First-principles data

InGaZnO4 quenched into the amorphous state at 3 K ps⁻¹, Zn atom (bonded to 4 O; 2.67 Å from the defect) at an O vacancy holding one H (charge +1; as H on metal; the missing O was bonded to 2 Ga and 1 Zn; nearest metals Ga at 1.8 Å, Ga at 2.0 Å, Zn at 2.7 Å, Zn at 2.9 Å and Zn at 3.2 Å); LAK on r2SCAN geometries (remark: such values missed their lab check; a learned potential made the glass); C_Q (e²qQ/h) of ⁶⁷Zn: 31.6 MHz